1. bare Cu(111) vs. a-HfO$_2$ (6.7 OH/nm²), initial uptake of MoO2Cl2 after the inhibitor 3-hexyne (100 Pa; a full layer wherever it stays), precursor partial pressure 10 Pa: transition-state theory on optB88-vdW//r2SCAN+rVV10 (no better than guessing on published processes) (remark: r2SCAN+rVV10 missed its lab check on sticking probabilities; first steps on ideal surfaces, not a film's selectivity; one patch of a glass that a learned potential made; the limits are for a further step that takes 1 s or no time; this approach missed its lab check on selectivity; uptake on Cu(111) is rough) lower limit of log_10[R$_{uptake}$(Cu(111))/R$_{uptake}$(HfO$_2$)] at 250 °C -5.7, lower limit of log_10[R$_{uptake}$(Cu(111))/R$_{uptake}$(HfO$_2$)] at 400 °C -8.2, lower limit of log_10[R$_{uptake}$(Cu(111))/R$_{uptake}$(HfO$_2$)] at 550 °C -9.6, orders of magnitude by which uptake on Cu(111) is faster than on HfO$_2$ at 250 °C, upper limit 0.0, orders of magnitude by which uptake on Cu(111) is faster than on HfO$_2$ at 400 °C, upper limit -0.1, orders of magnitude by which uptake on Cu(111) is faster than on HfO$_2$ at 550 °C, upper limit -0.3